According to r2SCAN, SnGeTeS3 [P1] (remark: doubtful) has an electron band mass of 0.72 m0. According to LDA, Al2InAs3 [Pmn2_1] has an electron band mass of 0.06 m0. According to rVV10, GaAl5In2Se4S4 [Cm] (remark: doubtful) has an electron band mass of 0.49 m0. At the HSE06+D3 level, a sheet of Hf2SSe3 [Pmn21] (3 layers) shows an electron band mass of 0.36 m0. At the TASK level, a freestanding sheet of Mo2S2SeTe [C2/m] (1 layer thick) shows an electron band mass of 0.54 m0. According to rev-vdW-DF2, a freestanding sheet of chloromagnesite (anhydrous magnesium chloride) (4L) has an electron band mass of 0.36 m0. At the PBEsol+SOC level, Cs4RhO4 [C2/m] (remark: doubtful) shows an electron band mass of 3.05 m0. According to LDA, SiSbTe3 [R-3] has an electron band mass of 0.11 m0. At the SOGGA level, La2LuScO6 [P3m1] shows an electron band mass of 1.22 m0. According to HLE16, PtTl2Cl4Br2 [I4/mmm] has an electron band mass of 1.03 m0. At the r2SCAN level, Al2S3 [Cm] shows an electron band mass of 0.41 m0. At the r2SCAN+D4 level, As4Te3S3 [Cm] (remark: doubtful) shows an electron band mass of 0.27 m0. According to mBJ, In4AsPSb2 [I-4] has an electron band mass of 0.04 m0. According to PBEsol, Pd2RbCs3Se4 [Cm] has an electron band mass of 0.88 m0. At the r2SCAN level, Ti4CdMg3N8 [P1] shows an electron band mass of 1.23 m0. According to PBEsol, CsK3Li2Sb2 [Pm] has an electron band mass of 0.17 m0.